First-principles data

ScPt2Zn (space group I4/mmm, tetragonal) | vdW-DF-cx | volume 15.5 Å³ per atom
CuAu-type copper indium diselenide | PET-OMAD-S (machine-learned potential) | formation energy -0.40 eV per atom [experimental value: CuInSe2 (I-42d): formation enthalpy = -200 kJ/mol]
Li3BiS4 (space group I-42m) | hybrid DFT (HSE06) | elastic constant C33 41.05 GPa | elastic constant C44 20.52 GPa | highest zone-centre vibration of the computed cell 375.7 cm⁻¹ | Poisson's ratio (Hill average) 0.300 | longitudinal speed of sound in a polycrystal 3.804 km/s | transverse speed of sound in a polycrystal 2.034 km/s
NaLiO2 (space group P63/mmc, hexagonal) | DFT (r2SCAN) | calculated smallest direct gap 2.268 eV
Hf2Mo (space group I4/mmm), on the lattice of Nb2Mo | LDA (VWN) | calculated band gap 0.00 eV
Cs2K2ZnBi2 (space group R-3m, rhombohedral) | DFT (PBEsol) (remark: doubtful) | mean electronic relative permittivity 6.309 | long-wavelength refractive index (mean over directions) 2.512
Cs2MgZnSTe2 (space group Cm, monoclinic) | DFT (PBEsol) | static dielectric constant 9.5
Li2Cu (space group P4/mmm) | DFT (PBEsol) | bulk modulus 35 GPa
Be2Zn3Se4Te (space group R3m, rhombohedral) | HLE17 | mean electron effective mass 0.21 electron masses
ScIn3BN5 (space group R3m) | DFT (r2SCAN) | lowest optical phonon at the zone centre (negative if imaginary) -330.9 cm⁻¹
TiZn2Al (space group P4/mmm, tetragonal) | DFT (PBEsol) | calculated band gap 0.00 eV
Zr2BiSb (space group R3m, rhombohedral), -2.25% uniaxial strain along [0001], other dimensions held | DFT (LDA) | density of states within about 0.2 eV of the Fermi level 0.308 states/eV per atom | mean Fermi velocity 3.044 10⁵ m/s